| Crystal | Symmetry | Case | Theory | Remark | Result |
|---|---|---|---|---|---|
| Al5Sc3O12 | Ia-3d, no. 230 | - | a search for hops corrected in HSE06 (with a learned potential, which alone relaxed some or all structures) | - | energy barrier for interstitial hydrogen migration in three dimensions with the HSE06 hybrid functional 0.712 eV |
| AcAu4Zn6 | P-6m2 | (11-20) surface | r2SCAN | - | WF 4.05 eV |
| CdAlSbTe | R3m | - | HSE06 | - | volume per atom 32.0 A^3/atom |
| Mn5Si3-type Zr5Si3 | P63/mcm | interstitial O | LDA | - | binding energy of a single interstitial O atom 6.32 eV; V(host + one O atom) − V(host) -4.0 Å3; net cell magnetic moment change ΔM for one added O atom 0.00 μ_B |
| Zr2Sc6N(10-1) surface | C2/c, no. 15 | - | r2SCAN | - | surface energy 1.34 J/m^2 |
| Ca4Se3 | R-3m, no. 166 | - | r2SCAN | - | ρ 3.25 g/cm³; formation energy ΔEcp relative to the most competing phases 47 meV per atom; crystal binding energy relative to isolated atoms 4.22 eV per atom; N(EF) 0.13 per eV per atom |
| RbTlZrSe3 | P21/m | - | r2SCAN+rVV10 | - | net magnetic moment μ 0.00 μB per atom |
| Zn4Ag4Sr3 | Immm, no. 71 | - | r2SCAN | - | formation enthalpy -0.24 eV per atom |
| Eu4LaO5 | I4/mmm, no. 139 | - | r2SCAN | - | compression modulus 112 GPa |
| Hf7NbO16 | P1 | - | r2SCAN | the magnetic order is undecided | net magnetic moment μ 0.04 μB per atom |
| Cu12PtO4(PO4)3 | Cm | - | r2SCAN | - | ρ 5.78 g/cm³; formation energy ΔEcp relative to the most competing phases 180 meV per atom; crystal binding energy relative to isolated atoms 4.42 eV per atom; N(EF) 0.24 per eV per atom |
| AgIn2AsS2 | I-4m2 | interstitial Br | the study of a defect (r2SCAN+rVV10, against HSE06's band edges) | - | defect formation energy E_f (EF at midgap, most favorable chemical potentials) 2.34 eV; formation energy of the interstitial with the Fermi level at midgap, referenced to the pure element 1.24 eV |
| InYSe3(11-20) surface | R3m, no. 160 | - | r2SCAN+rVV10 | - | surface energy 0.75 J/m^2 |
| Ga3Nb5 | I4/mcm, no. 140 | - | RPBE | - | DFT-RPBE adsorption energy E_ads of H -1.03 eV; DFT-RPBE adsorption energy E_ads of N -2.37 eV; DFT-RPBE ΔΔE_ads(H − N) 1.34 eV |
| Ru3TiBa4O12 | R-3m, no. 166 | - | HSE06 | - | computed band gap 1.34 eV |
| GaNbHfC | P-3m1, no. 164 | face: (0 0 1) | r2SCAN | - | (001) surface energy (lowest-energy termination) 1.85 J/m^2; Φ_(001) (most stable termination) 4.33 eV |
| NbO | Pm-3m | neutral O vacancy, O-rich | r2SCAN | - | defect formation energy 6.08 eV |
| SrMnSbF | P4/nmm | - | r2SCAN+rVV10 | - | net magnetic moment μ 0.00 μB per atom |
| In3SbTe2 | Immm, no. 71 | - | r2SCAN+rVV10 | - | compression modulus 53 GPa |
| AlMo4V5 | P4/mmm, no. 123 | - | r2SCAN | 58% if the elements aren't told apart | percentage of total facet area from the dominant form in the equilibrium morphology 30 % |
| Hg2CaSe2S | Cmc21, no. 36 | - | r2SCAN+rVV10 | - | compression modulus 46 GPa |
| Bi2Sc3Te | C2/m, no. 12 | - | r2SCAN | - | ρ 7.08 g/cm³; formation energy ΔEcp relative to the most competing phases 24 meV per atom; crystal binding energy relative to isolated atoms 4.15 eV per atom; N(EF) 0.40 per eV per atom |
| ZnCu2GeTe3Se | Cm, no. 8 | - | r2SCAN+rVV10 | - | compression modulus 60 GPa |
| OsMg2Y3 | Cmmm, no. 65 | - | RPA on RPBE's orbitals, for r2SCAN's lowest face | - | surface energy in the random phase approximation 0.95 J/m^2 |